Simulation summary

AlHI$_2$(ads) → AlHI(ads) + I(ads) on the Mo(110) surface by harmonic transition-state theory on optB88-vdW//rev-vdW-DF2 (remark: the same calculation in rev-vdW-DF2 missed its lab check on barriers) => reactive sticking coefficient at 300 °C (log10) 0.0
Cl-terminated Si(111) (initially one Cl per surface Si) with 5.2 Cl atoms per nm² replaced by F, recoil ejection of F from the surface, 1.15 nm² slab at 0 K, F launched along the outward normal from 0.45 Å below the top atom, 1 bond to substrate Si by r²SCAN (remark: this method missed its lab check on differences between elements' cohesive energies) => frozen-geometry removal energy E$_{rem}$ of neutral F 5.73 eV
α-cristobalite SiO2(101) with 4.9 single silanols per nm², C atom (in C7H12HfN; bonded to H, 2 C and Hf; one of 5 alike) of the adsorbed product of the step O-Hf(C5H5)(NMe2)2* + H2 → O-HfH(C5H5)(NMe2)* + HNMe2 (earlier: HfCp(NMe2)3 binds at O-H and loses NMe2 as HNMe2), coverage 0.61 per nm² by PBEsol ΔSCF on r2SCAN+rVV10 geometries (remark: not checked against measurements; the product may have lower forms) => C 1s chemical shift ΔE$_b$ against C with H, 2 C and Hf neighbours in HfCp(NMe2)3 vapour 0.39 eV
decomposition of surface-bound B2 to 2 surface-bound boron atoms on the Ru(0001) facet by RPBE//rev-vdW-DF2 => reaction barrier measured from the adsorbed reactant 0.70 eV
monoclinic HfO$_2$ (P2$_1$/c, monoclinic), $\mathrm{Si_{Hf}}$–$\mathrm{N_{i}}$, charge 0, spin 1/2, about C1 symmetry, nucleus: Hf with 6 O at 2.03 to 2.21 Å and 1 N at 2.32 Å, 2.32 Å from the atom with the most spin by DD-PBE0 on HSE06 geometries (remark: this charge is never the stable one; the isotropic part lacks core polarization) => isotropic hyperfine coupling constant of ¹⁷⁷Hf -12.8 MHz, ¹⁷⁷Hf anisotropic hyperfine parameter b (A∥ = a + 2b) -1.05 MHz
dissociative ionization of gaseous Co(SiH$_3$)(CO) to Co(CO)⁺ + SiH$_3$ + 2e⁻ by electron impact by ωB97M-V//ωB97X-D3(BJ) (remark: not checked against measurements) => thermodynamic threshold energy at 0 K 9.42 eV
coherently strained W film on bare TaC(100), 2 ML by r2SCAN+rVV10 => surface work function 4.23 eV, shortest distance between the first layer and substrate C atoms 2.11 Å, net atomic charge from Bader analysis, per first-layer atom 0.22 e, layer-resolved Hirshfeld spin moment per atom of the top layer, absolute value 0.00 Bohr magnetons, d-band centre of the outermost atomic layer, referenced to the Fermi energy 0.13 eV
a-Si$_3$N$_4$ with 4.3 NH$_2$/nm² and 4.3 NH/nm², reaction [C4H10N]H* + RuO4 → [C4H10N]ORuO2(OH)* at a full inhibitor layer of butylamine (bound by BuNH2 → C4H11N*; 1.7 per nm²), less one molecule per cell,, 1.16 nm² of surface per supercell by HSE06-D3(BJ)//r2SCAN+rVV10 (remark: not checked against measurements; a higher saddle may lie on the way; a lower path may exist; an unconfirmed saddle; its edge-sharing tetrahedra may be unusually reactive; one patch of a glass that a learned potential made; the adsorbed precursor is ionized, so this holds only at about one per cell; the slab has a lower form) => energy barrier with respect to the adsorbed state 0.86 eV
gas-phase dissociative electron attachment e⁻ + TiF2(NMe2) → TiF(NMe2) + F⁻ by r2SCAN-D4//ωB97X-D3(BJ) (remark: not checked against measurements) => thermodynamic threshold energy at 0 K 3.33 eV
pristine NiAl(110), C atom (bonded to H, O and 2 C) of intact adsorbed iPrOH, adsorbed at an areal density of 1.08/nm² by RPBE ΔSCF on r2SCAN+rVV10 geometries (remark: not checked against measurements; the hole is probably overscreened in this small cell) => core-level C 1s binding-energy shift (relative to C bonded to H, O and 2 C in gaseous iPrOH, after adding the adsorbate-free surface's work function) -0.69 eV
gas-phase reaction Al(hfac)Cl2 → AlCl2 + hfac, hfac: hexafluoroacetylacetonate by a collision-limit estimate on CCSD(T)//PBE0-D3(BJ) with Lindemann falloff (remark: not checked against measurements) => upper bound on the rate constant as log10(k/s⁻¹), 300 °C, 100 Pa N$_2$ -31.0
first intermediate in the aqueous cleavage of the Si-Si bond of Si(OH)F-Si on an edge of a ten-atom cage cut from silicon and capped with H, as on a (100) face (a cluster model of silicon) by HF, 3 further explicit waters, etchant at 1 mol/L, associative path; at this point: adduct by ωB97M-V/SMD//B3LYP-D4 => Wiberg bond index of the Si–Si bond to the leaving group 0.89, IAO partial charge of the central Si 1.23 e, net atomic charge of the leaving Si from IAO population analysis -0.02 e